First-principles data

crystal	symmetry	functional	result
(110) Tc2TiSb surface	Fm-3m	DFT-r2SCAN	surface energy 2.09 J/m²
Pd6Th3As5	Pmmn	DFT-r2SCAN	net magnetic moment 0.00 μB per atom
Ti2ZrGe	Cmcm	DFT-r2SCAN	shear modulus 73 GPa; Young's modulus 183 GPa
AgCaO2	C2/m	DFT-r2SCAN	formation energy -1.75 eV per atom